| Compound | Space group | System | Theory | Remark | Result |
|---|---|---|---|---|---|
| Ir_Pd in Pd(111) (site depth 2.3 Å) | - | - | r²SCAN+rVV10 on rescaled rev-vdW-DF2 geometries | the same calculation in rev-vdW-DF2 missed its lab check on pure metals | substitution energy (Ir taken from solid Ir, Pd returned to solid Pd) 0.44 eV; segregation energy (from the like site 4.5 Å deep, negative if this site is favored) 0.03 eV |
| amorphous Ga-Zn oxide (Ga:Zn = 1:2) | - | Zn atom (bonded to 4 O; to 5 O without the defect; 3.64 Å from the defect) at interstitial H (charge +1; as a hydroxyl; nearest metals Zn at 2.2 Å, Ga at 2.5 Å, Zn at 2.5 Å, Zn at 2.9 Å and Ga at 3.0 Å) | r2SCAN | such values missed their lab check; a learned potential made the glass | quadrupole coupling C_Q of ⁶⁷Zn -21.1 MHz; field-gradient asymmetry η 0.88 |
| bare θ-TaN(0001), ending in Ta | - | C atom (in C4H12NSi; bonded to 3 H and Si, and to Ta of the surface) of reacted SiMe3(NMe2) (split into C4H12NSi (on Ta), CH2 (on Ta) and H (on Ta)), coverage 1.12 × 10¹⁴ cm⁻² | r²SCAN ΔSCF on r²SCAN+rVV10 geometries | not checked against measurements; the surface is metastable, as it has a lower form; other products may be lower | core-level C 1s binding-energy shift (relative to C bonded to 3 H and Si in gaseous SiMe3(NMe2), after adding the adsorbate-free surface's work function) -0.66 eV; initial-state part of the C 1s shift (relative to C bonded to 3 H and Si in gaseous SiMe3(NMe2), after adding the adsorbate-free surface's work function) 2.23 eV; final-state (screening) part of the C 1s shift (relative to C bonded to 3 H and Si in gaseous SiMe3(NMe2), after adding the adsorbate-free surface's work function) -2.89 eV |
| wurtzite GaN | P63mc | Pd on Ga's site, neutral, 3 unpaired electrons, 1e20 defects/cm³ | HSE06 (partly with r²SCAN force constants) + T-matrix and Boltzmann transport | the same calculation in r2SCAN missed its lab check; leaves out scattering by the defect's spin or reorientation | lattice thermal conductivity at 300 K (perpendicular to c) 131 W/(m K); lattice thermal conductivity at 300 K (along c) 128 W/(m K) |
| second saddle point along the reaction path for Ga–O bond rupture by H3PO4 in water-solvated Ga(OH)2(H2O)-OGa(OH)2(H2O) (cluster model for Ga2O3) | - | 3 further explicit waters, etchant at 1 mol/L, a path on which the metal first binds the new group; at this point: Ga-O breaks | ωB97M-V/SMD//B3LYP-D4 | - | Ga-O Wiberg bond order (bond to the leaving group) 0.13 |
| wurtzite ZnO doped with 25% Cd on the cation sites | - | (0001) layer biaxially strained by -3%, one Zn36Cd12O48 quasirandom cell, no configurational averaging | r²SCAN+rVV10 | - | volume per cation site 24.63 Å³; c/a ratio 1.704; mean internal parameter u 0.3651; mean in-plane stress (positive if tensile) -5.4 GPa |
| threefold-coordinated Si atom bonded to two Si and one O, close to the HfO2/Si(001) interface | - | 0.6 Å into the Si from interface 2, the lower (001) face of Si against HfO2, total charge 0, reaction: Si-H + H2O → Si-OH + H2 | RPBE + transition-state theory with a kT/h prefactor | one path at one site in one model; not checked against measurements | log10 of the zero-point-corrected forward rate per second (at 125 °C) -4.4; log10 of the zero-point-corrected forward rate per second (at 400 °C) 2.9; log10 of the zero-point-corrected reverse rate per second (at 125 °C) -17.2; log10 of the zero-point-corrected reverse rate per second (at 400 °C) -4.6 |
| Si(100)-(2×1), with one H on each dimer atom | - | surface Si atom (bonded to 3 Si, and to Ni of the adsorbate; 1.3 Å below the adsorbate-free surface's top heavy atom; one of 2 alike) beside the adsorbed product of the step Si-H* + NiCp2 → Si-Ni(C5H5)* + CpH, coverage 0.85 per nm² | r²SCAN+rVV10 | the product may have lower forms | shortest bond length Si-Si 2.30 Å; longest bond length Si-Si 2.35 Å; bond length Si-Ni (to the adsorbate) 2.25 Å |
| the gas-phase dissociative electron attachment e⁻ + ScEt2(OH) → ScEt(OH)⁻ + C2H5 | - | - | B2GP-PLYP-D3(BJ)//ωB97X-D3(BJ) | not checked against measurements | thermochemical threshold energy at 0 K 2.07 eV |
| β-Si3N4(0001) surface terminated with 6.0 NH2 and 6.0 NH per nm² | - | band of the N-H stretch of weakly hydrogen-bonded NH2 bonded to Hf and Si (the lower in wavenumber of 2 such; one mode per cell) at the reacting site after the step N-H* + HfBr4 → N-HfBr3* + HBr, A_cell = 1.5 nm² | r²SCAN+rVV10 | such values missed their lab check in r2SCAN+rVV10; the product may have lower forms; rough for a hydrogen-bonded group | anharmonic wavenumber (Morse estimate) 3137 cm-1 |
| rutile germanium oxide | P42/mnm | Mn substituting for Ge, charge 0, spin 3/2, about D2h symmetry, nucleus: O with 3 Ge at 1.87 to 1.91 Å, 3.45 Å from the atom with the most spin, mean of 4 alike | HSE06 | - | isotropic ¹⁷O hyperfine coupling a -1.33 MHz; axial ¹⁷O hyperfine coupling b (A∥ = a + 2b) -0.34 MHz; quadrupole coupling eQVzz/h of ¹⁷O 8.00 MHz; field-gradient asymmetry η 0.07; net spin on the atom (in its Voronoi cell) 0.004 electrons; net p spin on the atom (in its PAW sphere) 0.003 electrons |
| antipolar orthorhombic (Pbca) ZrO2 with Ba on 6.25% of the cation sites and compensating vacancies on 3.12% of the O sites | - | clamped to the polar phase's (001) plane at +2% biaxial strain, in its own lowest orientation, one quasi-random Zr30Ba2O62 cell | LDA | not checked against measurements | energy relative to the polar Pca21 film -37.6 meV per formula unit |
| gaseous Mn(OH)(Me-amd) | - | name: (N,N'-dimethylacetamidinato)(hydroxo)manganese | ωB97M-V//ωB97X-D3(BJ) | spin-contaminated | Mn 4s share of the extra electron's orbital in the relaxed anion 46 %; Mn 3d share of the extra electron's orbital in the relaxed anion 18 %; share of the extra electron's orbital in the relaxed anion that lies outside the free atoms' occupied shells 28 %; root-mean-square radius of the extra electron's orbital in the relaxed anion 2.9 Å |
| amorphous In-Ga-Zn oxide (In:Ga:Zn = 1:1:4) | - | Zn atom (bonded to 4 O at 1.92 to 2.05 Å) (the lower in coupling of 2 such), defect-free, quenched sample 5 | r²SCAN with semicore states | such values missed their lab check; a learned potential made the glass | quadrupole coupling C_Q of ⁶⁷Zn -17.5 MHz |
| amorphous In-Ga-Zn oxide (In:Ga:Zn = 2:3:1) | - | Ga atom (bonded to 5 O; 3.79 Å from the defect) at an O vacancy holding two H (charge +2; as one H on metal and a hydroxyl; the missing O was bonded to 1 In and 2 Ga; nearest metals Ga at 1.8 Å, In at 2.2 Å, Ga at 2.5 Å, Ga at 3.4 Å and Ga at 3.8 Å) | HSE06 on r²SCAN geometries | such values missed their lab check; a learned potential made the glass | quadrupole coupling C_Q of ⁷¹Ga 18.1 MHz |
| SiH3N(CH3)2* dissociation into SiH2N(CH3)2* + H* on ScSi(010) (Sc/Si termination, c < a < b setting) | - | - | r²SCAN+rVV10//rev-vdW-DF2 | the same calculation in rev-vdW-DF2 missed its lab check; no saddle, as the path falls straight to the products | energy of the proposed path's top above the adsorbed reactant 0.19 eV; energy of the proposed path's top relative to the gas-phase reactant -1.66 eV |
| hexagonal vanadium disilicide | P6222 | Br trapped at a vacancy of V, Br coordinated by 4 V and 8 Si, one Si displaced from its lattice site onto the V sublattice | r2SCAN | not checked against measurements; the lowest interstitial has a host atom off its site, which may take a high barrier to reach; in the undisturbed crystal it would dissolve less, bind to vacancies much more strongly and perhaps move faster | binding energy of interstitial Br to the vacancy (positive if they attract, without zero-point energy) 3.94 eV; binding energy of interstitial Br to the vacancy (positive if they attract, with zero-point energy) 3.94 eV |
| pristine Cu2O(111) | - | ordered monolayer of the carboxylic acid C8H8O2 (R-COOH → RCOO* + H*, R = benzyl, H* on a surface anion) | rev-vdW-DF2 | not checked against measurements; a non-stoichiometric surface may be more stable; a small difference, which magnifies errors; at one density or more, not every molecule is bonded to the surface; at one density or more, protons moved, so the layer isn't quite the equation's product; at one density or more, includes a rearrangement of the surface | reaction energy per added molecule (on going from 3.23 to 4.84 per nm², negative if favourable) -1.2 eV |
| amorphous In-Ga-Zn oxide (In:Ga:Zn = 2:1:2) | - | In atom (bonded to 5 O; to 4 O without the defect; 3.70 Å from the defect) at an O vacancy (charge 0; the missing O was bonded to 2 In and 1 Zn; nearest metals In at 1.7 Å, In at 1.9 Å, Zn at 2.0 Å, Zn at 2.9 Å and Ga at 3.6 Å) | r2SCAN | not checked against measurements; a learned potential made the glass; with the core hole its sign may differ | initial-state In 1s binding-energy shift (relative to its element's mean in the defect-free film) -0.44 eV; initial-state In 1s binding-energy shift (relative to the same atom without the defect) -0.12 eV |
| interstitial O beneath the TiN(100) surface | - | 1.4 O nm⁻², minimum-energy subsurface site no deeper than 2.15 Å | rev-vdW-DF2 | a host atom moved far off its site | largest displacement of a host atom 1.39 Å; strain energy of the host lattice 2.88 eV |
| amorphous InZnO_x (In/Zn = 1/1) | - | Zn atom (bonded to 4 O; 2.50 Å from the defect) at interstitial H (charge -1; as a hydroxyl; nearest metals In at 2.2 Å, Zn at 2.3 Å, Zn at 2.3 Å, Zn at 2.5 Å and Zn at 2.8 Å) | r2SCAN | such values missed their lab check; a learned potential made the glass; it may ionize in a larger cell; metals trap two of the electrons, and in HSE06 such forms are almost never as stable as charge +1 | quadrupole coupling C_Q of ⁶⁷Zn -18.0 MHz; field-gradient asymmetry η 0.72 |
| gaseous CoCp(C2H4) | - | name: (cyclopentadienyl)(ethylene)cobalt | binary-encounter-Bethe (BEB) theory on G0W0 levels//ωB97X-D3(BJ) | not checked against measurements | peak total electron-impact ionization cross section 21.8 Å²; electron energy at the peak of the ionization cross section 80 eV |
| wurtzite aluminum nitride | P63mc | Ca substituting for Al neighboring Ca substituting for Al, charge -1, spin 1/2, about Cs symmetry, nucleus: Al with 4 N at 1.87 to 1.90 Å, 4.5 Å from the atom with the most spin, mean of 2 alike | PBEsol on HSE06 geometries | the sign means little, as η is near 1 | quadrupole coupling eQVzz/h of ²⁷Al -2.18 MHz |
| amorphous GaZnO_x (Ga/Zn = 1/5) | - | H atom (neighbours Ga at 1.61 Å (which has 3 O), Zn at 1.86 Å (3 O); nearest O at 2.76 and 2.81 Å) at an O vacancy holding two H (charge +2; as one H on metal and a hydroxyl; the missing O was bonded to 1 Ga and 3 Zn; nearest metals Ga at 1.8 Å, Zn at 1.9 Å, Zn at 2.5 Å, Ga at 3.2 Å and Zn at 3.2 Å) | r2SCAN | such values missed their lab check, which had only other elements; a learned potential made the glass | quadrupole coupling C_Q of ²H 0.066 MHz; field-gradient asymmetry η 0.27 |